Q: What does PET-OMAD-S (machine-learned potential) give for HfMoN (space group P3m1) (remark: without LO-TO splitting)?
A: The highest Γ-point phonon frequency is 572 cm-1.

Task: estimate the DFT-r2SCAN result for BAl2As2Sb (space group I-4m2).
Answer: average electron effective mass 0.22 m_0

Task: estimate the GFN1-xTB (tight binding) result for ordered InP₀.₇₅As₀.₂₅ (space group R3m).
Answer: volume 26.9 Å3/atom

Q: What does GLLB-SC give for Na₂Te (sodium telluride) (space group Fm3̄m) ((001) biaxial strain, ε = -0.8%)?
A: The average electron effective mass is 0.27 m_0.

Q: What does DFT-PBEsol give for T2-MgAl₂C₂ (space group P3̄m1) (-3% strain along [112̄0], no Poisson relaxation)?
A: The mean nearest-neighbour distance is 2.069 angstrom, the minimum first-shell distance around Al is 1.975 angstrom and the longest Al bond length in the first coordination shell is 2.211 angstrom.

Task: estimate the DFT-PBEsol result for tetragonal PtS (-4.5% biaxial (001) strain at constant perpendicular cell length).
Answer: strain energy per atom 71.88 meV per atom and average in-plane stress (tensile positive) -15.32 GPa

Q: What does DFT (LDA) give for CdTe (cadmium telluride) (+3% biaxial (001) strain at constant perpendicular cell length)?
A: The strain energy per atom is 16.27 meV per atom and the average in-plane stress (tensile positive) is 2.626 GPa.

Experimentally, MgSe (zincblende, F-43m) has a band gap of 4.0 eV.
Q: What does HSE06@PBE give for NiAs-type MgSe?
A: The calculated bandgap is 3.43 eV.

Task: estimate the DFT (LDA) result for L12 Ag3Au (space group Pm-3m).
Answer: volume 16.2 Å3/atom

Task: estimate the DFT-PBE result for TaTiC₂ (tantalum titanium carbide) (space group P6̄m2).
Answer: volume 12.7 Å3/atom

Task: estimate the DFT-PBEsol result for Y₂C (yttrium carbide) (space group R3̄m) (uniaxial [0001] strain of -1.5%).
Answer: average transverse strain 0.179 %

Task: estimate the DFT-HSE06 result for ordered Mg₀.₅Hg₀.₅S (space group P4̄m2) ((001) biaxial strain, ε = -1%).
Answer: calculated bandgap 2.10 eV